DFT results

Compound & Symmetry & Case & Functional & Remark & Substitutional energy [eV] \\
\hline
SrPt$_{2}$B & P3$_{2}$12 & $\mathrm{P_{B}}$, 1 in 9 & DFT (r2SCAN) & - & -1.54 \\
Te$_{2}$Se & R3m & $\mathrm{Bi_{Se}}$, 1 in 16 & rev-vdW-DF2 & doubtful: it includes the strain energy of another functional's geometry & 0.62 \\
V$_{13}$W$_{3}$ & Amm2 & $\mathrm{Ti_{W}}$ (next to 12 V and 2 W), 1 in 6 & DFT (PBEsol) & - & 0.41 \\
In$_{3}$Ga$_{2}$AlN$_{6}$ & R3 & $\mathrm{Si_{Ga}}$ (site 1 of 2), 1 in 4 & hybrid DFT (HSE06) & doubtful: it includes the strain energy of another functional's geometry & 0.14 \\
In2AlBSb4 & Pmm2 & Ga substituting for B, 1 in 4 & hybrid DFT (HSE06) & - & -2.33 \\
Ba$_{2}$BiNbO$_{6}$ & C2/m & $\mathrm{Sn_{Bi}}$, 1 in 4 & DFT (r2SCAN) & - & 0.01 \\
InGaAsSb & P3m1 & $\mathrm{Cd_{In}}$, 1 in 9 & DFT (PBEsol) & - & 0.49 \\
Ag$_{2}$In$_{5}$ & I4/mmm & $\mathrm{Ge_{In}}$ (site 2 of 3), 1 in 25 & DFT (r2SCAN) & - & 0.55 \\
Pd$_{12}$CuSn$_{3}$ & P4/mmm & $\mathrm{Ga_{Sn}}$ (site 1 of 2), 1 in 6 & PET-OMAD-S (machine-learned potential) & - & 0.24 \\
TaTe4 & Cccm & Co substituting for Ta, 1 in 8 & DFT (PBEsol) & - & 2.00 \\
tin(IV) sulfide (SnS$_{2}$) & Fd-3m & $\mathrm{Te_{S}}$, 1 in 32 & r²SCAN+D3(BJ)-ATM+SOC & - & 0.97 \\
TaFeGe & P6$_{3}$mc & $\mathrm{Nb_{Ta}}$, 1 in 12 & DFT (PBEsol) & - & -0.14 \\
MgCd$_{5}$ZnTe$_{7}$ & R3m & $\mathrm{Cl_{Te}}$ (site 5 of 7), 1 in 21 & hybrid DFT (HSE06) & doubtful: it includes the strain energy of another functional's geometry & 0.63 \\
ordered Sn$_{0.25}$Ge$_{0.75}$Te & Pm & $\mathrm{Al_{Ge}}$ (site 2 of 3), 1 in 12 & hybrid DFT (HSE06) & doubtful: it includes the strain energy of another functional's geometry & -0.11 \\
Cu2ZnSnSe4 & I-42m & Ge substituting for Se, 1 in 16 & DFT (r2SCAN) & - & 2.20 \\
Co$_{3}$Zn$_{2}$Ge$_{2}$ & R-3m & $\mathrm{Pd_{Co}}$ (11-fold site), 1 in 12 & PET-OMat-S (machine-learned potential) & - & -0.36 \\
LaZn$_{2}$Al$_{2}$ & I4/mmm & $\mathrm{Hg_{Al}}$, 1 in 10 & r²SCAN+SOC & - & 0.27 \\
Ba2AgAu4Sb3 & C222 & Zn substituting for Au (site 3 of 3), 1 in 12 & PET-OMAD-S (machine-learned potential) & - & 0.32 \\
wolframite nickel(II) tungstate & - & $\mathrm{Pb_{Ni}}$, 1 in 4 & hybrid DFT (HSE06) & not the ground state & 2.23 \\
TaW$_{2}$Mo$_{3}$ & P4/mmm & vanadium-on-tantalum substitution, 1 in 4 & r²SCAN-L & doubtful: it includes the strain energy of another functional's geometry & 0.29 \\
Ti$_{4}$CrCN$_{4}$ & R3m & $\mathrm{Hf_{Ti}}$ (site 2 of 4), 1 in 16 & DFT (r2SCAN) & - & 0.37 \\
InGa$_{2}$Al$_{3}$Sb$_{6}$ & Pm & $\mathrm{Zn_{Ga}}$ (site 1 of 2), 1 in 8 & DFT (r2SCAN) & doubtful & 0.45 \\
In5Ga2Sn4 & C2/m & Ge substituting for Sn (8-fold site), 1 in 12 & r²SCAN+SOC & doubtful: it includes the strain energy of another functional's geometry & 0.30 \\
Mg8Ag2In & Imm2 & Ga substituting for In, 1 in 4 & DFT (r2SCAN) & - & -0.13 \\